CaPdGe [P-62m, no. 189] / r2SCAN / volume-normalised absorption cross-section of a small spherical particle in water over 400–700 nm: 22 μm²/μm³ / volume-normalised absorption cross-section of a small spherical particle in water over 700–1350 nm: 5.9 μm²/μm³
La3Ag2Au9 [Immm, no. 71] / r2SCAN / volume-normalised absorption cross-section of a small spherical particle in water over 400–700 nm: 24 μm²/μm³ / volume-normalised absorption cross-section of a small spherical particle in water over 700–1350 nm: 5.2 μm²/μm³
CoNi3 [P6_3/mmc, no. 194] / r2SCAN / volume-normalised absorption cross-section of a small spherical particle in water over 400–700 nm: 13 μm²/μm³ / volume-normalised absorption cross-section of a small spherical particle in water over 700–1350 nm: 3.3 μm²/μm³
AgCo3Pd2Se8 [R3m, no. 160] / r2SCAN / volume-normalised absorption cross-section of a small spherical particle in water over 400–700 nm: 17 μm²/μm³ / volume-normalised absorption cross-section of a small spherical particle in water over 700–1350 nm: 5.7 μm²/μm³